Calculated properties

crystal; symmetry; case; method; result
RuSbAs; P21/c; (001) surface, 11.4 Å film; HISS+SOC; calculated E_gap 0.0 eV
Ag-Cu compound Ag₆Cu; R-3m, No. 166; (11-20)-oriented surface, film 5.7 angstroms in thickness; DFT-PBEsol; surface energy 1.2 J/m2